Q: What does r²SCAN give for an interstitial Sn in organosilicate glass (SiCOH) with CH2 making up a quarter of the inter-silicon bridges (Fermi energy at midgap) (remark: not checked against measurements; the glass is a bond-switching model; no lower charge was tried)?
A: The most stable charge state is 0.00 e.

Task: estimate the r²SCAN result for a single interstitial Al atom in a-ZrO2 (Fermi energy at midgap) (remark: not checked against measurements; a learned potential made the glass).
Answer: most stable charge state 3 e

Task: estimate the r²SCAN result for one extra Zn atom in 7% F fluorosilicate glass (SiOF) (Fermi energy at midgap) (remark: not checked against measurements; the glass is a bond-switching model; no lower charge was tried).
Answer: most stable charge state 0.00 e

Task: estimate the PBEsol on r²SCAN geometries result for a single interstitial Ba atom in a-InGaZnO4 (Fermi energy at midgap) (remark: not checked against measurements; a learned potential made the glass).
Answer: most stable charge state 2 e

Q: What does HSE06 on r²SCAN geometries give for B_i at the core of the undissociated 60° dislocation in silicon (space group Fd-3m, no. 227) (Burgers vector 1/2⟨110⟩, line along ⟨110⟩, glide plane (111), core structure: glide set, with a 5/7 ring and its core atoms paired along the line, one defect per 15.4 Å of line) (remark: not checked against measurements)?
A: The most stable charge state at the dislocation core with the Fermi level at mid-gap is -1 e, the thermodynamically stable defect charge state in bulk, midgap Fermi level is 1 e, the +1/-1 charge-state transition energy at the dislocation core, referenced to the bulk valence band edge is 0.39 eV and the charge transition level ε(+1/-1) in the bulk, relative to the VBM is 0.89 eV.

Task: estimate the HSE06 on r²SCAN geometries result for one extra Al atom in 7% F fluorosilicate glass (SiOF) (Fermi energy at midgap) (remark: not checked against measurements; the glass is a bond-switching model).
Answer: most stable charge state 1 e

Task: estimate the DD-PBE0 on r²SCAN geometries result for an interstitial Sb in organosilicate glass (SiCOH) with CH2 making up a quarter of the inter-silicon bridges (Fermi energy at midgap) (remark: not checked against measurements; the glass is a bond-switching model).
Answer: most stable charge state 0.00 e

Task: estimate the r²SCAN result for an extra Be atom in hydrogenated amorphous silicon carbonitride (SiCN:H) with 39% H (Fermi level at mid-gap) (remark: not checked against measurements; the glass is a bond-switching model; no lower charge was tried).
Answer: most stable charge state 0.00 e